{"compound": "bare amorphous Al2O3", "system": "one impact of a neutral 25 eV Ar atom, incident along the normal, on a line that passes 0.83 Å from O 1.5 Å below the top and 1.21 Å from Al 1.9 Å below the top, slab at 0 K", "method": "r²SCAN+rVV10 on r²SCAN geometries", "remark": "not checked against measurements; one trajectory, not a mean; a learned potential made the glass", "lasting energy change (of the relaxed slab and whatever left it, at rest, over the untouched slab and the free projectile) [eV]": 1.29}